First-principles data

1. 6H-SiC (space group P63mc), +1.6% biaxial strain in the (0001) plane: DFT-r2SCAN (0001) out-of-plane strain -0.267 %
2. Sr2AuO2Cl (space group R-3m): r2SCAN+D3(BJ) (remark: without LO-TO splitting) highest phonon wavenumber at q = 0 (without LO–TO splitting) 603 cm⁻¹